Calculated properties

crystal  symmetry  case  theory  remark  result
stannite-type Cu2HgGeS4  -  Re at the Ge position, on 1 of 4 sublattice sites  DFT-r2SCAN  -  lattice constant a 5.538 Å; unit cell dimension c 10.39 Å; mean dopant-site bond length (CN = 4) 2.237 Å; change in average atomic volume 0.169 %
MoCo3(100) surface  Pmmn  4.0 Å thick  optB88-vdW  -  magnetic moment per atom 0.63 μB/atom
Sn2Si5CGe6  P1  neutral Ge vacancy (site 2 of 6), 28-atom cell, μ_i = μ_i(pure element)  r2SCAN+rVV10  doubtful: it includes the strain energy of another functional's geometry  formation energy 1.57 eV
pyrite-type GeN2(110) surface  Pa-3  9.9 Å thick  DFT-PBEsol  -  calculated band gap 0.00 eV
Zr3O  R-3c  Bi at the Zr position, on 1 of 24 sublattice sites  DFT-HSE06  -  density of states within about 0.4 eV of the Fermi energy 0.431 states/eV per atom
Ta7WC4  Pm  Mo at the Ta position (site 5 of 7), on 1 of 14 sublattice sites  DFT (LDA)  doubtful: it includes the strain energy of another functional's geometry  substitution energy 0.78 eV
Y2TeSe  P63/mmc  I at the Se position, on 1 of 8 sublattice sites  DFT-PBEsol  -  substitution energy 2.45 eV
HfTa3WC5  I4mm  (110) surface, 8.9 Å film  rev-vdW-DF2  -  work function Φ 3.95 eV
L12 FePd3  -  Bi at the Pd position, on 1 of 24 sublattice sites  DFT-r2SCAN  doubtful  total spin magnetic moment of the cell 34.9 μ_B
TiFeIrGa  F-43m  -  DFT-PBEsol  -  V/N 13.0 A^3/atom
Ba4In2O(001) surface  I41/amd  15.2 Å thick  DFT-HSE06  -  work function Φ 2.49 eV
Hf2Ta3Si4(100) surface  P21/c  12.8 Å thick  r2SCAN+SOC  doubtful: it includes the strain energy of another functional's geometry  surface formation energy 2.00 J/m2
Cd4ZrTiO8  P2221  -  MACE-MPA-0 (machine-learned potential)  -  compression modulus 126 GPa
ZrIrPtZn(100) surface  I-4m2  10.2 Å thick  BLYP  doubtful: it includes the strain energy of another functional's geometry  surface formation energy 1.69 J/m2
ZrCuSn(010) surface  Pnma  8.6 Å thick  DFT-HSE06  doubtful: it includes the strain energy of another functional's geometry  surface formation energy 1.52 J/m2
KNaMg2P2  P4mm  neutral Mg vacancy, 24-atom supercell  PBE0-1/3  doubtful: the moment doesn't fit the electron count, so bands are partly filled on this k-mesh  calculated maximum bandgap in the neighbourhood of the Fermi energy 1.103 eV; calculated HOMO-LUMO gap 0.000 eV; total spin magnetic moment of the cell 1.75 μ_B; maximum atom-resolved spin moment 0.341 μ_B
Ba2Bi2Se5  P-3m1  neutral Ba vacancy, 36-atom cell, from the pure elements  HSE06+D3(BJ)  doubtful: it includes the strain energy of another functional's geometry  formation energy 7.05 eV
Pb3ZnSTe3  Amm2  -  DFT-r2SCAN  -  E_f -0.49 eV/atom
AgCu6(110) surface  Immm  6.3 Å thick  DFT-r2SCAN  -  work function Φ 4.74 eV
CuAu3Li16  I4/m  -  HSEsol+SOC  doubtful: it includes the strain energy of another functional's geometry  excess enthalpy over a mechanical mixture of I4/m AuLi4 and I4/m CuLi4 -0.077 meV atom⁻¹
Zr2TiGeO8  Cmm2  -  DFT-PBEsol  -  calculated maximum bandgap in the neighbourhood of the Fermi energy 2.118 eV; calculated HOMO-LUMO gap 2.118 eV
ZrTi3Fe4  P4/mmm  neutral Fe vacancy, 32-atom cell, from the pure elements  r2SCAN+rVV10  -  formation energy 1.23 eV
Sr2Al3  Cmcm  -  DFT-PBEsol  -  density of states within about 0.4 eV of the Fermi energy 0.607 states/eV per atom; maximum zone-centre phonon frequency ω_max of the modelled cell 334.8 cm-1
Hf2PbC  P63/mmc  (11-20) surface, 5.0 Å film  EV93  -  work function Φ 3.07 eV
TlHfS2F(100) surface  P21/m  15.0 Å thick  DFT-r2SCAN  -  conduction band minimum below the vacuum level 4.47 eV
Tl3AgH4  Imm2  -  DFT-HSE06  -  V/N 18.4 A^3/atom
CaIn2As2O7  R32  S at the O position (2-fold site), 3.57% S doping  HSE12  -  calculated maximum bandgap in the neighbourhood of the Fermi energy 3.945 eV; calculated HOMO-LUMO gap 3.945 eV
Hf2TiSi2  P4/mbm  neutral Ti antisite on the Hf site, 30-atom supercell  rev-vdW-DF2  -  density of states within about 0.4 eV of the Fermi energy 0.806 states/eV per atom
PbO  I4/m  Bi at the Pb position, on 1 of 12 sublattice sites  DFT-PBEsol  doubtful: it includes the strain energy of another functional's geometry  substitution energy 0.50 eV
Hf2GaC  R-3m  -  DFT-r2SCAN  -  density of states within about 0.2 eV of the Fermi energy 0.258 states/eV per atom; mean carrier speed at the Fermi energy 6.953 10⁵ m/s
MnFe2Ni3  Amm2  (010) surface, 6.9 Å film  BEEF-vdW  -  density of states within about 0.2 eV of the Fermi energy 1.106 states/eV per atom; spin polarization P close to the Fermi level -48.01 %; maximum atom-resolved spin moment 3.703 μ_B
Ca4MgAu  F-43m  Al at the Mg position, on 1 of 4 sublattice sites  DFT-PBEsol  -  substitution energy -0.19 eV